{"compound": "Ni5InSe", "space_group": "P4/mmm", "method": "r2SCAN meta-GGA", "Drude plasma energy ħΩ_p [eV]": 2.99, "rms band velocity at the Fermi level [×10⁵ m/s]": 2.72, "resistivity–mean free path product (ρλ) [×10⁻¹⁶ Ω m²]": 16.5, "minimum plasma energy ħω_p [eV]": 2.93, "maximum plasma frequency [eV]": 3.12, "ρλ product along the best axis [×10⁻¹⁶ Ω m²]": 16.4}